DFT (PBEsol) predicts that Ga₂Al₂BAs₅ (space group R3m) (uniaxial strain ε = -3.6% along [0001]) has a volume of 21 Å³/atom.

DFT (PBEsol) predicts that CuTl₅ (space group P4/mmm) (remark: without LO-TO splitting) has a highest zone-center phonon frequency of 95 cm-1.

HSE06 hybrid DFT predicts that MgAuP (space group P63/mmc) (remark: doubtful: it includes the strain energy of another functional's geometry) has a formation energy of -0.3 eV/atom.

HSE06 hybrid DFT gives Cd₅Se₄Te (space group R3m) ((112̄0) in-plane biaxial strain of +0.5%) a strain normal to the (11-20) plane of -0.488 %.

vdW-DF2 gives MgPd3 (space group P63/mmc) a density of states within about 0.2 eV of the Fermi level of 0.921 states/eV per atom.

rev-vdW-DF2 predicts that Au₂CO₃ (space group P2₁/m) has a formation energy of -0.5 eV/atom.

RS-DDH predicts that GeAt2 (space group P63mc) has a calculated band gap of 1.7 eV.

r2SCAN meta-GGA predicts that Cs2CaZn2S4 (space group C2/m) has a shear modulus (Hill average) of 19.70 GPa, a Young's modulus (Hill average) of 49.11 GPa, a Poisson's ratio (Hill average) of 0.246, a longitudinal speed of sound in a polycrystal of 3.873 km/s and a transverse speed of sound in a polycrystal of 2.247 km/s.

PET-OMAD-S (machine-learned potential) gives GeSnSTe (space group R3m) (+3.6% shear deformation between [112̄0] and [0001]) an energy relative to the unstrained cell of 3.156 meV/atom and a shear stress of 1.149 GPa.

DFT-LDA gives MnS₂ (space group P6₃mc) (parallel spin alignment) a net magnetic moment of 0.7 μB/atom.

DFT (PBEsol) predicts that HfMo₂Mn (space group F4̄3m) has a density of states within about 0.2 eV of the Fermi level of 0.752 states/eV per atom and a mean Fermi velocity of 4.083 10⁵ m/s.

DFT (PBEsol) predicts that Al₂B₂NAs₃ (space group Amm2) has a lowest optical phonon at the zone centre (negative if imaginary) of -550.4 cm⁻¹.

MACE-MPA-0 (machine-learned potential) predicts that TiZr₈ (space group P6/mmm) has a formation energy of 0.1 eV/atom.

PET-OMat-S (machine-learned potential) gives CuAgC₄N₆ (space group Amm2) ((001) in-plane biaxial strain of -1%) (remark: doubtful: it relaxed to a cell whose proportions differ from the given one's by over 8%) an energy relative to the unstrained cell of 0.230 meV/atom and a mean in-plane stress, positive in tension of -0.232 GPa.

rVV10 gives C10H6P4O4 (space group Fmmm) a calculated band gap of 0.3 eV.

r2SCAN meta-GGA predicts that Ti2Cr (space group I4/mmm) (+3% biaxial strain in the (001) plane) has a calculated band gap of 0.0 eV.